Simulation summary

| crystal | system | functional | magnetic moment within the fragment of 1 Ru and 1 Cl's atomic spheres (at 15.64 fs) [μB] | magnetic moment within the fragment of 1 Ru and 1 Cl's atomic spheres (at 32.31 fs) [μB] | magnetic moment within the fragment of 1 Ru and 1 Cl's atomic spheres (at 50.37 fs) [μB] | magnetic moment within the fragment of 1 Ru and 1 Cl's atomic spheres (at 71.49 fs) [μB] | magnetic moment within the fragment of 1 Ru and 1 Cl's atomic spheres (at 94.24 fs) [μB] | magnetic moment within the fragment of 1 Ru and 1 Cl's atomic spheres (at 124.44 fs) [μB] |
|---|---|---|---|---|---|---|---|---|
| initially clean Ru(0001) with 1.3 Cl atoms added per nm² | recoil ejection of RuCl from the surface, kick along the outward normal to the group fragment of 1 Ru and 1 Cl as a whole with ligands that it shared with its neighbours, which has 9 Ru-Ru and 2 Cl-Ru bonds to the surface and whose Ru lies 1.95 Å below the highest atom, 0.76 nm² cell at 0 K, one trajectory after a recoil of 8.844 eV | r²SCAN molecular dynamics | 0.00 | 2.07 | 2.56 | 2.91 | 3.18 | 3.31 |